crystal; space group; theory; remark; B0 [GPa]
Ba2O9SrZr3; P3m1; rigid-ion Morse (force field); doubtful; 181
Fr2CsK3Br6; C2/m; PET-MAD-S 1.6 (machine-learned potential); -; 12
Nb2BP; P63/mmc; DFT-PBEsol; -; 220
AuCrSe4; P2/m; MACE-MPA-0 (machine-learned potential); -; 41